Computed values

Crystal, Symmetry, System, Method, Remark, Result
Si2N2O, Cmc21, "Zn replacing Si, charge -1, spin 1/2, about C1 symmetry, nucleus: Si with 1 O at 1.62 Å and 3 N at 1.71 to 1.73 Å, 1.73 Å from the atom with the most spin, the higher in isotropic coupling's size of 2 such", r²SCAN on HSE06 geometries, the isotropic part lacks core polarization, isotropic ²⁹Si hyperfine coupling a 30.2 MHz; axial ²⁹Si hyperfine coupling b (A∥ = a + 2b) -0.36 MHz
antipolar Pbca phase of Hf0.5Zr0.5O2 with 6.25% Te substitution on the cation sublattice, -, "stress-free, Hf15Zr15Te2O64 SQS supercell, one configuration", DFT-PBEsol, not checked against measurements, energy relative to the polar Pca21 phase -5.6 meV per formula unit
CH4 adsorbed on RhAl(110) exposing both Al and Rh atoms, -, -, RPBE//rev-vdW-DF2, the same calculation in rev-vdW-DF2 missed its lab check, adsorption energy (negative if bound) 0.07 eV
α-cristobalite SiO2(101) with 4.9 single silanols per nm², -, "band of the rock of CH2 bonded to C and N (mixed with the rock of CH3 bonded to C; the lower in wavenumber of 2 such; 2 modes per cell) at the reacting site after the step O-H* + Hf(NEtMe)4 → O-Hf(NEtMe)3* + HNEtMe, 1.6 nm² cell", r²SCAN+rVV10, the product may have lower forms, share of the named motion in the band 46 %